Simulation summary

compound; space group; system; functional; change in resistivity ρ on lowering the assumed scattering rate from Γ to Γ/10 [%]; paramagnetic DMFT electronic thermal conductivity at 600 K [W m-1 K-1]
Ba7Ru8O24; No. 221; double counting: following, bands: r2scan, kelvin: 600; r2SCAN+DMFT at 600 K; 22; 6.7